Computed values

PET-OMat-S (machine-learned potential) predicts that Sn4Nb3TaZr2Hf2 (No. 5) has a Debye temperature from elastic wave velocities of 242.2 K.
DFT (r2SCAN) gives Ga3ZnLa (No. 11) a Debye temperature from elastic wave velocities of 298.2 K.
DFT (PBEsol) predicts that Hf2Au8Zn (Immm) has a Debye temperature from elastic wave velocities of 190.4 K.
DFT-LDA gives Zn3Mg2STe4 (No. 160) a Debye temperature from elastic wave velocities of 221.9 K.
DFT (r2SCAN) gives HgZn2Co3Zr3 (No. 38) (remark: doubtful) a Debye temperature from elastic wave velocities of 300.8 K.
DFT (PBEsol) predicts that V3SiC (No. 62) has a Debye temperature from elastic wave velocities of 730.7 K.
PET-OMat-S (machine-learned potential) predicts that Ni5Pd2Fe2 (No. 12) has a Debye temperature from elastic wave velocities of 406.0 K.
DFT (PBEsol) predicts that YPt2Cu (I4/mmm) has a Debye temperature from elastic wave velocities of 263.2 K.
DFT (r2SCAN) predicts that Al3PAs2 (C2/m) has a Debye temperature from elastic wave velocities of 435.9 K.
DFT (PBEsol) gives Zn5Rh6B (No. 71) a Debye temperature from elastic wave velocities of 375.9 K.
DFT (PBEsol) gives ScIn2N3 (P-3m1) a Debye temperature from elastic wave velocities of 561.5 K.
PET-MAD-S 1.6 (machine-learned potential) predicts that Al3BP4 (No. 8) has a Debye temperature from elastic wave velocities of 628.7 K.
MACE-MPA-0 (machine-learned potential) gives Ag2NiCo3Sb8 (No. 8) a Debye temperature from elastic wave velocities of 227.0 K.
EAM (force field) gives Cu2Pt3Fe4 (No. 12) a Debye temperature from elastic wave velocities of 244.8 K.
PET-OMAD-S (machine-learned potential) gives V2IrRh5 (Amm2) a Debye temperature from elastic wave velocities of 474.8 K.
hybrid DFT (HSE06) predicts that Al3Au3SeS5 (No. 8) has a Debye temperature from elastic wave velocities of 274.3 K.
DFT (PBEsol) predicts that GaAuAg2F6 (No. 12) has a Debye temperature from elastic wave velocities of 225.3 K.
DFT (PBEsol) gives NbCaO4 (No. 2) a Debye temperature from elastic wave velocities of 437.4 K.
DFT (r2SCAN) predicts that Mo4W2NbTa (No. 10) has a Debye temperature from elastic wave velocities of 392.7 K.
DFT (PBEsol) gives Nb2Ti4CN5 (No. 12) a Debye temperature from elastic wave velocities of 842.5 K.
DFT (r2SCAN) gives Li3TaNb2Co3Al3 (Imm2) a Debye temperature from elastic wave velocities of 548.9 K.
DFT (PBEsol) gives CsRb2Ag3Sb2 (R-3m) a Debye temperature from elastic wave velocities of 139.4 K.
DFT (PBEsol) predicts that NbTaTi3 (No. 12) has a Debye temperature from elastic wave velocities of 266.2 K.
SevenNet-l3i5 (machine-learned potential) gives Nb4Ba2LiNaO12 (No. 139) a Debye temperature from elastic wave velocities of 542.8 K.
DFT (PBEsol) gives Pt2TaMg (No. 123) a Debye temperature from elastic wave velocities of 326.8 K.
DFT (PBEsol) gives LaK3F6 (No. 12) a Debye temperature from elastic wave velocities of 234.9 K.
EAM (force field) predicts that FePdCo3 (No. 63) has a Debye temperature from elastic wave velocities of 338.8 K.
DFT (r2SCAN) predicts that Pb6AgZnLa10 (No. 162) has a Debye temperature from elastic wave velocities of 173.2 K.
DFT (PBEsol) predicts that Co2ZnSi (P4/mmm) has a Debye temperature from elastic wave velocities of 507.2 K.
PET-MAD-S 1.6 (machine-learned potential) gives Lu4Ag3LiTe8 (No. 164) a Debye temperature from elastic wave velocities of 170.0 K.
DFT (r2SCAN) gives GaInAl2TeSeS2 (No. 6) a Debye temperature from elastic wave velocities of 210.0 K.
DFT (PBEsol) predicts that PtRhRu2 (No. 99) has a Debye temperature from elastic wave velocities of 478.9 K.